First-principles data

crystal	symmetry	case	functional	calculated direct band gap [eV]	experimental value
Si	I-43m	+3.6% uniaxial strain along [001], other dimensions held	GFN1-xTB (tight binding)	0.881	unstrained Si (phase not stated): smallest direct gap 3.4 eV (4 K)